DFT results

TaNbCr2Mo2 in Imm2
functional: GGA-PBEsol
formation energy: 0.03 eV per atom

Sc2Rh4ZnAl in P4/mmm
functional: r²SCAN
formation energy: -1.01 eV per atom

In2Ga2AlSb5 in C222
functional: LDA
remark: doubtful: it includes the strain energy of another functional's geometry
formation energy: -0.11 eV per atom

Mn5Ga2C3 in R-3m
functional: GGA-PBEsol
formation energy: -0.16 eV per atom